Calculated properties

SrPtBr6 (R-3), with the lattice vectors of SrNiBr6 / DFT-PBEsol / arithmetic mean of the Voigt and Reuss shear moduli 11.63 GPa / VRH Young's modulus 31.84 GPa / second-order elastic constant C11 61.53 GPa / second-order elastic constant C12 33.58 GPa / second-order elastic constant C13 30.79 GPa
MnGaAl3 (Imma) / PET-OMat-S (machine-learned potential) / arithmetic mean of the Voigt and Reuss shear moduli 62.50 GPa / VRH Young's modulus 151.2 GPa / Voigt-Reuss-Hill Poisson ratio ν_VRH 0.209 / aggregate compressional wave velocity VP 6.240 km s⁻¹ / transverse elastic wave velocity in the polycrystal 3.783 km s⁻¹ / Debye temperature from elastic constants 497.7 K
W2Ir4CuNi (P4/nmm) / MACE-MPA-0 (machine-learned potential) / arithmetic mean of the Voigt and Reuss shear moduli 140.1 GPa / VRH Young's modulus 366.6 GPa / second-order elastic constant C11 461.2 GPa / second-order elastic constant C12 262.3 GPa / second-order elastic constant C13 248.2 GPa / second-order elastic constant C33 429.4 GPa
Rb2Al2PbSn (P4mm) / MACE-MPA-0 (machine-learned potential) / arithmetic mean of the Voigt and Reuss shear moduli 10.02 GPa / VRH Young's modulus 25.11 GPa / second-order elastic constant C11 32.24 GPa / second-order elastic constant C12 9.58 GPa / second-order elastic constant C13 11.29 GPa / second-order elastic constant C33 24.14 GPa
Cr3Si-type Nb3Pt / MACE-MPA-0 (machine-learned potential) / arithmetic mean of the Voigt and Reuss shear moduli 90.79 GPa / VRH Young's modulus 236.7 GPa / second-order elastic constant C11 351.3 GPa / second-order elastic constant C12 125.8 GPa / second-order elastic constant C44 78.51 GPa / Voigt-Reuss-Hill Poisson ratio ν_VRH 0.304
Sr2CoZnO2Se2 (P3m1) / MACE-MPA-0 (machine-learned potential) / arithmetic mean of the Voigt and Reuss shear moduli 25.94 GPa / VRH Young's modulus 66.93 GPa / second-order elastic constant C11 90.30 GPa / second-order elastic constant C12 42.51 GPa / second-order elastic constant C13 34.29 GPa / second-order elastic constant C33 78.73 GPa
ZrSi3CGe3 (P3m1) / PET-OMAD-S (machine-learned potential) / arithmetic mean of the Voigt and Reuss shear moduli 39.48 GPa / VRH Young's modulus 103.8 GPa / second-order elastic constant C11 154.3 GPa / second-order elastic constant C12 65.71 GPa / second-order elastic constant C13 59.28 GPa / second-order elastic constant C33 159.0 GPa
Y2GeC (P63/mmc) / SevenNet-l3i5 (machine-learned potential) / arithmetic mean of the Voigt and Reuss shear moduli 43.41 GPa / VRH Young's modulus 110.4 GPa / second-order elastic constant C11 135.0 GPa / second-order elastic constant C12 69.35 GPa / second-order elastic constant C13 43.66 GPa / second-order elastic constant C33 143.9 GPa